{"formula": "Mg2Zn", "sg": "I4/mcm", "xc": "r2SCAN meta-GGA", "interband imaginary permittivity ε″ at 3 eV": 5.2, "interband imaginary permittivity ε″ at 5 eV": 1.1}
{"formula": "Ag2NbZn3", "sg": "P4/mmm", "xc": "r2SCAN meta-GGA", "interband imaginary permittivity ε″ at 0.5 eV": 53, "interband imaginary permittivity ε″ at 0.75 eV": 47, "interband imaginary permittivity ε″ at 1 eV": 33, "interband imaginary permittivity ε″ at 1.25 eV": 25, "interband imaginary permittivity ε″ at 1.5 eV": 19, "interband imaginary permittivity ε″ at 2 eV": 16}